First-principles data

At the r2SCAN+rVV10 level, wurtzite AlN alloyed with Ga and Lu at 16.7% and 16.7% of the cation sites, respectively (unstressed, one Al32Ga8Lu8N48 SQS, uniform polarity inversion across the flat-layer hexagonal state) shows a mean anion–cation relative displacement of 1.172 Å and a path-averaged effective charge of an anion of -2.99 e. According to LAK on r2SCAN geometries, an O atom (bonded to 4 In; 3.42 Å from the defect) at interstitial H (charge +1; as a hydroxyl; nearest metals In at 2.4 Å, In at 2.7 Å, In at 2.8 Å, In at 2.9 Å and In at 3.7 Å) in amorphous In2O3 (remark: such values missed their lab check; a learned potential made the glass; the sign means little, as η is near 1) has a ¹⁷O quadrupolar coupling constant C_Q of 2.89 MHz. At the CCSD(T)//ωB97X-D3(BJ) level, gaseous GaCl(NMe2) (name: chloro(dimethylamido)gallium) (remark: not checked against measurements; the ion is at best metastable) shows an adiabatic ionization energy of 7.22 eV. At the rev-vdW-DF2 level, subsurface interstitial F under the Si-terminated C49-TiSi2(021) surface (axes a < c < b, the most weakly bound atom of an adsorbed layer of 4.9 F atoms/nm² (4 per cell), with the others left on the surface, most stable site up to 2.37 Å deep) (remark: the real surface would probably be partly covered by its own adatoms; metastable, as a structure with a displaced host atom lies over 1 eV lower) shows a height of F relative to the top atomic plane of the clean surface of -2.59 Å, a shortest F–Si distance of 1.74 Å, a shortest F–Ti distance of 2.09 Å, a d(F–F) to the nearest other atom of the adlayer of 3.74 Å and a net Bader charge of F of -0.98 e. According to PBEsol on r2SCAN geometries, the recoil ejection of Cu from the surface of bare Cu2O(111) (kick along the outward normal to the Cu atom, which has 1 Cu-O bond to the surface and lies 1.23 Å below the highest atom, 1.24 nm² cell at 0 K) (remark: not checked against measurements) has an unrelaxed removal energy of neutral Cu (all atoms fixed) of 3.80 eV. At the ωB97M-V/SMD//B3LYP-D4 level, the first intermediate in the aqueous cleavage of the Si-N bond of Si(NH2)F2-NHSiH3 (a cluster model of silicon nitride) by HF with H3PO4 (3 further explicit waters, etchant at 1 mol/L, its parts already together, associative path; at this point: adduct) shows a Wiberg bond order between the central Si and the leaving N of 0.81, an IAO charge on the central Si atom of 1.91 e, a leaving-nitrogen IAO charge of -1.19 e and a Si-O Wiberg bond order (new bond) of 0.62. At the HISS + one-dimensional multiphonon theory with HSE06 coupling level, Mg on Si's site next to Si on N's site in beta-Si3N4 [P63/m] (on the N site with 3 Si neighbours at a mean 1.73 Å, net spin 1 μB at charge 0 and 0 μB at charge -1, in a metastable form at charge 0) (remark: it has rearranged away from the named sites; such values missed their lab check badly, and real capture can be far faster) shows a direct multiphonon-emission cross section for conduction-band electron capture at room temperature, q = 0 of 2e-22 cm². At the r2SCAN level, an extra Ni atom in amorphous Ta2O5 (charge +2, Fermi level at mid-gap, mean over cells' lowest sites) (remark: not checked against measurements; a learned potential made the glass) shows a solution energy relative to bulk Ni of -0.64 eV and a solution energy with a gas-phase Ni atom as reference of -5.23 eV. At the PBEsol on rescaled r2SCAN geometries level, a freestanding 1.78-nm-thick (110)-oriented thin film of ZrN [Fm-3m] (at 300 K, for charge transport in the [1-10] direction in a slab of 11 atomic planes) (remark: not checked against measurements) shows a Sharvin conductance per unit width with E_F shifted by -0.2 eV of 18.2 G₀/nm, a Sharvin conductance per unit width with E_F shifted by -0.1 eV of 18.9 G₀/nm, a Sharvin conductance per unit width with E_F shifted by +0.1 eV of 20.6 G₀/nm and a Sharvin conductance per unit width with E_F shifted by +0.2 eV of 19.1 G₀/nm. According to r2SCAN, a Mg substitutional on Ta (MgTa) in Ta5N6 [P63/mcm] (lowest-energy inequivalent site) (remark: not checked against measurements; the ideal crystal is unstable in this method) has a defect formation energy of dissolved Mg, chemical potentials fixed by bulk Mg and bulk Ta of -1.54 eV. According to transition-state theory on ωB97M-V//PBE0-D3(BJ) with Lindemann falloff, the gas-phase reaction CH2CHNCCH2 → CH2CNH + C2H2 (remark: this method missed its lab check on main-group rates) has a log10(k_uni/s⁻¹) at 300 °C, 100 Pa N2 buffer gas of -19.0. At the r2SCAN on r2SCAN+rVV10 geometries level, a C atom (in a molecule with no bond to the surface; bonded to 2 C; one of 2 alike) of intact adsorbed 3-hexyne on amorphous HfO2 bearing 6.7 OH groups per square nanometer (at a coverage of 0.84/nm²) (remark: one small patch, and a learned potential made the glass) shows a ground-state partial charge on C from Bader analysis of -0.19 e, a Bader charge on core-ionised C, counting the hole's positive charge of -1.32 e and a ΔN_Bader of the adsorbate (core-hole state minus ground state, overestimates charge transfer) of 0.13.